First-principles data

Ba2 Bi1 Cu3 O6 (space group P4/mmm) by PBEsol => lowest optical phonon at the zone centre (negative if imaginary) 50.20 cm⁻¹
Se4 Te1 Zr1 (space group C2/m), freestanding sheet, number of layers: 1 by r²SCAN+D3(BJ) => cleavage energy 0.3 J/m2
Al1 La1 Pd4 (space group Cmmm), neutral lanthanum vacancy (VLa), cell size N_atoms = 36 by r2SCAN => density of states within about 0.4 eV of the Fermi level 0.341 states/eV per atom
(1 1 0) Bi1 Ru2 Sc1 surface (space group Fm-3m), 9.1 Å slab by rev-vdW-DF2 (remark: doubtful) => density of states within about 0.2 eV of the Fermi level 0.742 states/eV per atom